DFT results

r²SCAN with HSE06 band edges predicts that an O dopant on a P site (O_P) in zinc-blende boron phosphide (remark: a lower state may be missing; a charge may not be stable; this method missed its lab check) has a (-1/0) acceptor level above the valence band of 1.87 eV and a (-1/0) acceptor level below the conduction band of 0.09 eV.
DD-RSH-CAM gives a vanadium dopant on a Ge site in cristobalite-like germanium diselenide (space group #122) (remark: less sure for a partly filled d or f shell; this method missed its lab check) a (-1/0) acceptor level above the valence band of 0.62 eV and a (-1/0) acceptor level below the conduction band of 2.25 eV.